Calculated properties

hybrid DFT (HSE06) run on tetragonal ZrGa₂Ge (P4/mmm, No. 123) finished: elastic stiffness c33 = 119.4 GPa, elastic stiffness c44 = 42.53 GPa, Poisson's ratio (Voigt–Reuss–Hill average) = 0.359, speed of sound (longitudinal, polycrystalline) = 4.520 km s⁻¹, transverse sound velocity v_t of the polycrystalline aggregate = 2.121 km s⁻¹, Θ_D (elastic) = 274.1 K
DFT-PBEsol run on hexagonal Ti₃C₂P (P6₃/mmc, No. 194) finished: elastic stiffness c33 = 386.9 GPa, elastic stiffness c44 = 194.8 GPa, Poisson's ratio (Voigt–Reuss–Hill average) = 0.251, speed of sound (longitudinal, polycrystalline) = 9.041 km s⁻¹, transverse sound velocity v_t of the polycrystalline aggregate = 5.211 km s⁻¹, Θ_D (elastic) = 764.5 K
DFT-PBEsol run on Ag2InO4 (I41/a) finished: elastic stiffness c33 = 206.1 GPa, elastic stiffness c44 = 23.26 GPa, Poisson's ratio (Voigt–Reuss–Hill average) = 0.395, speed of sound (longitudinal, polycrystalline) = 4.887 km s⁻¹, transverse sound velocity v_t of the polycrystalline aggregate = 2.034 km s⁻¹, Θ_D (elastic) = 300.2 K
DFT-PBEsol run on tetragonal Ta₂VC₂Si (I4mm, No. 107) finished: elastic stiffness c33 = 374.1 GPa, elastic stiffness c44 = 73.23 GPa, Poisson's ratio (Voigt–Reuss–Hill average) = 0.272, speed of sound (longitudinal, polycrystalline) = 6.054 km s⁻¹, transverse sound velocity v_t of the polycrystalline aggregate = 3.387 km s⁻¹, Θ_D (elastic) = 477.6 K
hybrid DFT (HSE06) run on tetragonal IrRhPt₄Al₆ (I4/mmm, No. 139) finished: elastic stiffness c33 = 203.9 GPa, elastic stiffness c44 = 90.31 GPa, Poisson's ratio (Voigt–Reuss–Hill average) = 0.330, speed of sound (longitudinal, polycrystalline) = 4.809 km s⁻¹, transverse sound velocity v_t of the polycrystalline aggregate = 2.420 km s⁻¹, Θ_D (elastic) = 334.3 K
DFT-PBEsol run on tetragonal indium phosphate (I4₁/amd, No. 141) finished: elastic stiffness c33 = 396.8 GPa, elastic stiffness c44 = 69.60 GPa, maximum zone-centre phonon frequency ω_max of the modelled cell = 1026 1/cm, Poisson's ratio (Voigt–Reuss–Hill average) = 0.318, speed of sound (longitudinal, polycrystalline) = 6.662 km s⁻¹, transverse sound velocity v_t of the polycrystalline aggregate = 3.440 km s⁻¹
hybrid DFT (HSE06) run on CaRh3SiGe (P-6m2) finished: elastic stiffness c33 = 343.2 GPa, elastic stiffness c44 = 92.87 GPa, Poisson's ratio (Voigt–Reuss–Hill average) = 0.264, speed of sound (longitudinal, polycrystalline) = 6.089 km s⁻¹, transverse sound velocity v_t of the polycrystalline aggregate = 3.446 km s⁻¹, Θ_D (elastic) = 448.3 K
DFT-PBEsol run on tetragonal NbNiGe (P4/nmm, No. 129) finished: elastic stiffness c33 = 317.8 GPa, elastic stiffness c44 = 80.15 GPa, ħω_p (directional average) = 3.633 eV, intraband plasma energy for polarisation parallel to the basal plane = 2.980 eV, Drude ħω_p (c-axis component) = 4.673 eV, bulk resistivity × MFP, directional mean = 11.93 10⁻¹⁶ Ω m²
rVV10 run on trigonal Ti₂W₃S₄Se₆ (P3m1, No. 156) finished: elastic stiffness c33 = 49.93 GPa, elastic stiffness c44 = 13.97 GPa, Poisson's ratio (Voigt–Reuss–Hill average) = 0.243
DFT-PBEsol run on YV2Ge2 (I4/mmm) finished: elastic stiffness c33 = 259.4 GPa, elastic stiffness c44 = 98.24 GPa, ħω_p (directional average) = 3.348 eV, intraband plasma energy for polarisation parallel to the basal plane = 3.742 eV, bulk resistivity × MFP, directional mean = 18.98 10⁻¹⁶ Ω m², ρλ perpendicular to the c-axis = 15.48 10⁻¹⁶ Ω m²
hybrid DFT (HSE06) run on Ti3W3Ge2Si (P-62m) finished: elastic stiffness c33 = 307.6 GPa, elastic stiffness c44 = 96.73 GPa, maximum zone-centre phonon frequency ω_max of the modelled cell = 478.6 1/cm, Poisson's ratio (Voigt–Reuss–Hill average) = 0.299, speed of sound (longitudinal, polycrystalline) = 5.620 km s⁻¹, transverse sound velocity v_t of the polycrystalline aggregate = 3.010 km s⁻¹
DFT-PBEsol run on CaPtNiGa2 (I-4m2) finished: elastic stiffness c33 = 155.7 GPa, elastic stiffness c44 = 49.91 GPa, ħω_p (directional average) = 4.597 eV, intraband plasma energy for polarisation parallel to the basal plane = 4.155 eV, Drude ħω_p (c-axis component) = 5.372 eV, bulk resistivity × MFP, directional mean = 13.53 10⁻¹⁶ Ω m²
rVV10 run on rhombohedral Cu₂TeCl₆ (R3̄, No. 148) finished: elastic stiffness c33 = 27.09 GPa, elastic stiffness c44 = 4.85 GPa, Poisson's ratio (Voigt–Reuss–Hill average) = 0.330
DFT-PBEsol run on tetragonal ScPdGa₅ (P4/mmm, No. 123) finished: elastic stiffness c33 = 160.6 GPa, elastic stiffness c44 = 39.67 GPa, Poisson's ratio (Voigt–Reuss–Hill average) = 0.322, speed of sound (longitudinal, polycrystalline) = 4.528 km s⁻¹, transverse sound velocity v_t of the polycrystalline aggregate = 2.323 km s⁻¹, Θ_D (elastic) = 301.7 K
DFT-PBEsol run on tetragonal Mg₂Rh₄ZnSi (P4/mmm, No. 123) finished: elastic stiffness c33 = 274.2 GPa, elastic stiffness c44 = 95.34 GPa, Poisson's ratio (Voigt–Reuss–Hill average) = 0.285, speed of sound (longitudinal, polycrystalline) = 5.905 km s⁻¹, transverse sound velocity v_t of the polycrystalline aggregate = 3.239 km s⁻¹, Θ_D (elastic) = 452.6 K
DFT-PBEsol run on tetragonal HfCu₂Si₂ (I4/mmm, No. 139) finished: elastic stiffness c33 = 254.9 GPa, elastic stiffness c44 = 71.10 GPa, ħω_p (directional average) = 3.448 eV, intraband plasma energy for polarisation parallel to the basal plane = 3.624 eV, Drude ħω_p (c-axis component) = 3.064 eV, bulk resistivity × MFP, directional mean = 21.21 10⁻¹⁶ Ω m²
DFT-PBEsol run on tetragonal SrSnN (P4/nmm, No. 129) finished: elastic stiffness c33 = 200.2 GPa, elastic stiffness c44 = 40.06 GPa, ħω_p (directional average) = 5.096 eV, intraband plasma energy for polarisation parallel to the basal plane = 6.096 eV, Drude ħω_p (c-axis component) = 1.890 eV, bulk resistivity × MFP, directional mean = 20.88 10⁻¹⁶ Ω m²
BEEF-vdW run on tetragonal CaCdBi (I4/mmm, No. 139) finished: elastic stiffness c33 = 61.18 GPa, elastic stiffness c44 = 2.44 GPa, Poisson's ratio (Voigt–Reuss–Hill average) = 0.369
BEEF-vdW run on Hf5Co (P4/mmm) finished: elastic stiffness c33 = 156.3 GPa, elastic stiffness c44 = 60.74 GPa, Poisson's ratio (Voigt–Reuss–Hill average) = 0.308, speed of sound (longitudinal, polycrystalline) = 3.803 km s⁻¹, transverse sound velocity v_t of the polycrystalline aggregate = 2.003 km s⁻¹, Θ_D (elastic) = 245.2 K
DFT-PBEsol run on rhombohedral Nb₃W₃AlSn (R3, No. 146) finished: elastic stiffness c33 = 321.7 GPa, elastic stiffness c44 = 123.0 GPa, Poisson's ratio (Voigt–Reuss–Hill average) = 0.296, speed of sound (longitudinal, polycrystalline) = 5.401 km s⁻¹, transverse sound velocity v_t of the polycrystalline aggregate = 2.908 km s⁻¹, Θ_D (elastic) = 378.4 K
hybrid DFT (HSE06) run on hexagonal TaNiAs (P6₃/mmc, No. 194) finished: elastic stiffness c33 = 264.1 GPa, elastic stiffness c44 = 100.0 GPa, Poisson's ratio (Voigt–Reuss–Hill average) = 0.332, speed of sound (longitudinal, polycrystalline) = 5.164 km s⁻¹, transverse sound velocity v_t of the polycrystalline aggregate = 2.589 km s⁻¹, Θ_D (elastic) = 356.2 K
DFT-PBEsol run on tetragonal Pd₅AlGe (P4/mmm, No. 123) finished: elastic stiffness c33 = 235.6 GPa, elastic stiffness c44 = 87.05 GPa, Poisson's ratio (Voigt–Reuss–Hill average) = 0.334, speed of sound (longitudinal, polycrystalline) = 5.192 km s⁻¹, transverse sound velocity v_t of the polycrystalline aggregate = 2.590 km s⁻¹, Θ_D (elastic) = 350.6 K
hybrid DFT (HSE06) run on Ca2Au2AsBi (P3m1) finished: elastic stiffness c33 = 36.09 GPa, elastic stiffness c44 = 26.72 GPa, Poisson's ratio (Voigt–Reuss–Hill average) = 0.279, speed of sound (longitudinal, polycrystalline) = 3.039 km s⁻¹, transverse sound velocity v_t of the polycrystalline aggregate = 1.682 km s⁻¹, Θ_D (elastic) = 192.3 K
B3LYP run on tetragonal ordered ZnSn₀.₅Ge₀.₅N₂ (I4̄, No. 82) finished: elastic stiffness c33 = 229.4 GPa, elastic stiffness c44 = 124.7 GPa, Poisson's ratio (Voigt–Reuss–Hill average) = 0.262, speed of sound (longitudinal, polycrystalline) = 6.627 km s⁻¹, transverse sound velocity v_t of the polycrystalline aggregate = 3.762 km s⁻¹, Θ_D (elastic) = 532.8 K